At the r2SCAN+rVV10 level, NiIn₂S₄ [#12] shows a G_VRH of 20.21 GPa, a polycrystalline Young's modulus (Hill) of 52.00 GPa, a Γ-point frequency of the computational cell's topmost phonon branch of 404.3 cm-1, a maximum site-projected spin moment of 1.452 μB and a VRH Poisson's ratio of 0.287. At the SevenNet-l3i5 (machine-learned potential) level, AlB₃Sb₃As [#6] shows a G_VRH of 36.05 GPa, a polycrystalline Young's modulus (Hill) of 92.10 GPa, a VRH Poisson's ratio of 0.277, a Vickers hardness HV from an empirical formula of 5.444 GPa, a longitudinal wave speed cL in a polycrystal of 4.682 km s⁻¹ and a speed of sound (shear waves, polycrystal) of 2.599 km s⁻¹. At the PET-OMAD-S (machine-learned potential) level, Ga₂Al₂B₃As₇ [#119] shows a G_VRH of 51.53 GPa, a polycrystalline Young's modulus (Hill) of 129.2 GPa, an elastic stiffness constant C11 of 162.6 GPa, an elastic stiffness constant C12 of 32.86 GPa, an elastic stiffness constant C13 of 61.53 GPa and an elastic stiffness constant C33 of 151.0 GPa. At the optB88-vdW level, half-Heusler NbIrGe [#216] shows a G_VRH of 72.41 GPa, a polycrystalline Young's modulus (Hill) of 192.3 GPa, an elastic stiffness constant C11 of 260.9 GPa, an elastic stiffness constant C12 of 148.5 GPa and an elastic stiffness constant C44 of 85.80 GPa. At the PBEsol level, ZnCdGa₄O₈ [#12] shows a G_VRH of 71.69 GPa, a polycrystalline Young's modulus (Hill) of 190.3 GPa, a Γ-point frequency of the computational cell's topmost phonon branch of 675.6 cm-1, an energy relative to the composition-weighted average of ZnGa₂O₄ and CdGa₂O₄ in their Imma forms of 11.06 meV atom⁻¹, a VRH Poisson's ratio of 0.327 and a longitudinal wave speed cL in a polycrystal of 6.610 km s⁻¹. According to EAM (force field), PdAu₇ [#225] has a G_VRH of 30.47 GPa, a polycrystalline Young's modulus (Hill) of 86.27 GPa, an elastic stiffness constant C11 of 192.3 GPa, an elastic stiffness constant C12 of 159.8 GPa, an elastic stiffness constant C44 of 46.39 GPa and a VRH Poisson's ratio of 0.416. According to PET-OMat-S (machine-learned potential), MgIr₂In [#123] has a G_VRH of 82.27 GPa, a polycrystalline Young's modulus (Hill) of 212.0 GPa, an elastic stiffness constant C11 of 286.8 GPa, an elastic stiffness constant C12 of 81.88 GPa, an elastic stiffness constant C13 of 129.7 GPa and an elastic stiffness constant C33 of 246.6 GPa. According to PBEsol, RbSnGaF₆ [#1] has a G_VRH of 11.40 GPa, a polycrystalline Young's modulus (Hill) of 28.35 GPa, a VRH Poisson's ratio of 0.244, a longitudinal wave speed cL in a polycrystal of 2.791 km s⁻¹ and a speed of sound (shear waves, polycrystal) of 1.625 km s⁻¹. At the MACE-MPA-0 (machine-learned potential) level, ScCo₂ZnGe₂ [#164] shows a G_VRH of 53.58 GPa, a polycrystalline Young's modulus (Hill) of 138.7 GPa, an elastic stiffness constant C11 of 229.3 GPa, an elastic stiffness constant C12 of 90.26 GPa, an elastic stiffness constant C13 of 67.86 GPa and an elastic stiffness constant C33 of 139.3 GPa. At the PET-MAD-S 1.6 (machine-learned potential) level, Ba4AgAu3Sb4 [C2] shows a G_VRH of 25.96 GPa, a polycrystalline Young's modulus (Hill) of 65.83 GPa, a Γ-point frequency of the computational cell's topmost phonon branch of 154.4 cm-1, an energy relative to the composition-weighted average of BaAgSb and BaAuSb in their I41md forms of 1.530 meV atom⁻¹, a VRH Poisson's ratio of 0.268 and a longitudinal wave speed cL in a polycrystal of 3.283 km s⁻¹. At the SevenNet-0 (machine-learned potential) level, Ta₂WN₃ [#38] shows a G_VRH of 129.8 GPa, a polycrystalline Young's modulus (Hill) of 344.4 GPa, a VRH Poisson's ratio of 0.327, a longitudinal wave speed cL in a polycrystal of 5.794 km s⁻¹, a speed of sound (shear waves, polycrystal) of 2.936 km s⁻¹ and a θD from the mean sound velocity of 443.2 K. According to PBEsol, Pt₃Cu₅ [#166] has a G_VRH of 71.35 GPa, a polycrystalline Young's modulus (Hill) of 192.6 GPa, an elastic stiffness constant C11 of 334.0 GPa, an elastic stiffness constant C12 of 168.3 GPa, an elastic stiffness constant C13 of 143.5 GPa and an elastic stiffness constant C33 of 340.0 GPa. At the MACE-MPA-0 (machine-learned potential) level, BePbN2 [I-42d] shows a G_VRH of 70.43 GPa, a polycrystalline Young's modulus (Hill) of 183.7 GPa, an elastic stiffness constant C11 of 230.7 GPa, an elastic stiffness constant C12 of 127.1 GPa, an elastic stiffness constant C13 of 123.1 GPa and an elastic stiffness constant C33 of 200.9 GPa. According to PET-OMat-S (machine-learned potential), BaB₂GeO₆ [#148] has a G_VRH of 46.36 GPa, a polycrystalline Young's modulus (Hill) of 122.0 GPa, an elastic stiffness constant C11 of 252.3 GPa, an elastic stiffness constant C12 of 76.11 GPa, an elastic stiffness constant C13 of 68.86 GPa and an elastic stiffness constant C33 of 122.7 GPa. At the PET-OMat-S (machine-learned potential) level, NbNiIrPt [Pmmm] shows a G_VRH of 114.1 GPa, a polycrystalline Young's modulus (Hill) of 297.3 GPa, a VRH Poisson's ratio of 0.303, a longitudinal wave speed cL in a polycrystal of 5.137 km s⁻¹, a speed of sound (shear waves, polycrystal) of 2.732 km s⁻¹ and a θD from the mean sound velocity of 371.6 K. According to MACE-MPA-0 (machine-learned potential), TiNi₂Pb [#225] has a G_VRH of 24.82 GPa, a polycrystalline Young's modulus (Hill) of 70.15 GPa, an elastic stiffness constant C11 of 144.9 GPa, an elastic stiffness constant C12 of 130.0 GPa, an elastic stiffness constant C44 of 52.20 GPa and a VRH Poisson's ratio of 0.413. At the PET-OMat-S (machine-learned potential) level, ordered Sn₀.₂Ge₀.₈ [#160] shows a G_VRH of 33.06 GPa, a polycrystalline Young's modulus (Hill) of 81.32 GPa, an elastic stiffness constant C11 of 97.53 GPa, an elastic stiffness constant C12 of 28.26 GPa, an elastic stiffness constant C13 of 22.51 GPa and an elastic stiffness constant C33 of 110.0 GPa. According to SevenNet-0 (machine-learned potential), TaRhPtPd [I-4m2] has a G_VRH of 49.95 GPa, a polycrystalline Young's modulus (Hill) of 139.9 GPa, an elastic stiffness constant C11 of 269.3 GPa, an elastic stiffness constant C12 of 230.9 GPa, an elastic stiffness constant C13 of 199.8 GPa and an elastic stiffness constant C33 of 309.7 GPa. At the MEAM (force field) level, CrCo₄ [#87] shows a G_VRH of 65.09 GPa, a polycrystalline Young's modulus (Hill) of 175.6 GPa, an elastic stiffness constant C11 of 270.3 GPa, an elastic stiffness constant C12 of 158.2 GPa, an elastic stiffness constant C13 of 154.2 GPa and an elastic stiffness constant C33 of 263.9 GPa. According to PBEsol, Na₂YLiI₅Br [#1] has a G_VRH of 5.96 GPa, a polycrystalline Young's modulus (Hill) of 15.01 GPa, a VRH Poisson's ratio of 0.260, a longitudinal wave speed cL in a polycrystal of 2.153 km s⁻¹ and a speed of sound (shear waves, polycrystal) of 1.226 km s⁻¹. According to PBEsol, Ga₇P₂As₄Sb [#160] has a G_VRH of 40.99 GPa, a polycrystalline Young's modulus (Hill) of 102.6 GPa, an elastic stiffness constant C11 of 128.8 GPa, an elastic stiffness constant C12 of 43.21 GPa, an elastic stiffness constant C13 of 33.72 GPa and an elastic stiffness constant C33 of 140.7 GPa. According to MACE-MPA-0 (machine-learned potential), Rb₂MgCl₂Br₂ [#139] has a G_VRH of 8.71 GPa, a polycrystalline Young's modulus (Hill) of 22.52 GPa, an elastic stiffness constant C11 of 35.20 GPa, an elastic stiffness constant C12 of 12.13 GPa, an elastic stiffness constant C13 of 10.17 GPa and an elastic stiffness constant C33 of 28.79 GPa. At the SevenNet-l3i5 (machine-learned potential) level, MnPtNi₄ [#65] shows a G_VRH of 74.64 GPa, a polycrystalline Young's modulus (Hill) of 195.2 GPa, a VRH Poisson's ratio of 0.308, a longitudinal wave speed cL in a polycrystal of 4.902 km s⁻¹, a speed of sound (shear waves, polycrystal) of 2.583 km s⁻¹ and a θD from the mean sound velocity of 375.6 K. According to PET-OMat-S (machine-learned potential), ScKTe₂ [#164] has a G_VRH of 18.49 GPa, a polycrystalline Young's modulus (Hill) of 45.89 GPa, an elastic stiffness constant C11 of 55.18 GPa, an elastic stiffness constant C12 of 16.02 GPa, an elastic stiffness constant C13 of 16.58 GPa and an elastic stiffness constant C33 of 56.91 GPa.